Calculated properties

Ta2W2Nb (space group I4mm) was studied in optB88-vdW (remark: doubtful: it includes the strain energy of another functional's geometry), where its ΔE_f equals -0.1 eV per atom.